First-principles data

orthorhombic CuHgSeBr (No. 51) | HSE06 hybrid DFT | calculated least direct gap: 1.81 eV
cubic K4TiO4 (potassium titanium oxide) (No. 215) | HSE06 hybrid DFT | calculated least direct gap: 5.20 eV | density: 2.66 g/cm³ | energy above competing phases: 209 meV/atom